r2SCAN gives Ti3Sb (Cmcm) a density of states N(E) averaged over approximately E_F ± 0.2 eV of 1.062 states/eV per atom.